DFT results

Compound & System & Method & Remark & Energy of the saddle point relative to the starting site (without zero-point energy) [eV] \\
\hline
O diffusion into the Si-terminated NbSi2(10-12) surface & initial state: most stable subsurface site down to 2.15 Å, final state: most stable site 2.15–4.3 Å deep, moving atom: the most weakly adsorbed of 5 O per cell (4.9 nm⁻²), others remain adsorbed & rev-vdW-DF2 & not checked against measurements; not the effective barrier, as the route passes a lower minimum that would trap the atom & 2.27 \\